F diffusion into the Al-terminated θ-CuAl2(001) surface, from the most stable adsorbed state of F to its most stable absorbed state at depth ≤ 2.15 Å, at 1.4 atoms/nm²
functional: BEEF-vdW + harmonic transition-state theory on rescaled rev-vdW-DF2 geometries and vibrations
remark: not checked against measurements; not fully relaxed
log10 of the rate constant in s⁻¹ (200 °C): -11.6
log10 of the rate constant in s⁻¹ (300 °C): -7.4
log10 of the rate constant in s⁻¹ (400 °C): -4.4

non-crystalline CaMgSi2O6, reaction Ca-O + HF → Ca-F + H-O of one molecule with one Ca-O bond, one representative site: d(Ca–O) = 2.43 Å, attacked Ca neighbors 7 O, leaving O neighbors 1 Si + 3 Ca, ∠Ca–O–X = 105°, 110°, 117° from this bond
functional: transition-state theory on r2SCAN+rVV10
remark: not checked against measurements; a learned potential made the glass; other bonds change too; may be several orders of magnitude too high; the search is unsure in glasses with a metal; no tunnelling or back reaction
log10 of the rate constant in s⁻¹ (once the molecule is beside the bond, 25 °C): -0.7
log10 of the rate per bond in s⁻¹ (in equilibrium with the gas at 1 bar, 25 °C): -0.7

inward hopping of F at the Al termination of NiAl(100), θ_F = 10.6 nm⁻² (7 atoms/cell), least-bound adatom, IS: lowest on-surface minimum, FS: lowest subsurface minimum at depth ≤ 2.15 Å, rest of the adlayer still adsorbed
functional: rev-vdW-DF2 + harmonic transition-state theory
remark: not checked against measurements; metastable, as a structure with a displaced host atom lies lower; a lower minimum on the outer side makes the barrier from there higher; rough, as the saddle is mainly a motion of other atoms; the saddle leads to a state with a displaced host atom
log10 of the rate constant in s⁻¹ (200 °C): -8.3
log10 of the rate constant in s⁻¹ (300 °C): -4.8
log10 of the rate constant in s⁻¹ (400 °C): -2.3

non-crystalline SnO2, reaction Sn-O + H2 → Sn-H + H-O of one molecule with one Sn-O bond, one scissile bond of 2.05 Å selected for a low-lying transition state, with 5 O around the target Sn and 3 Sn around the leaving O, whose other bonds are at 102° and 131° to it
functional: transition-state theory on r2SCAN+rVV10
remark: not checked against measurements; a learned potential made the glass; other bonds change too; may be several orders of magnitude too high; the search is unsure in glasses with a metal; reducing the cations instead may be far more favourable; the H passes by way of another atom; the attacked bond doesn't fully break; no tunnelling or back reaction
log10 of the rate constant in s⁻¹ (once the molecule is beside the bond, 25 °C): 10.7
log10 of the rate per bond in s⁻¹ (in equilibrium with the gas at 1 bar, 25 °C): -3.2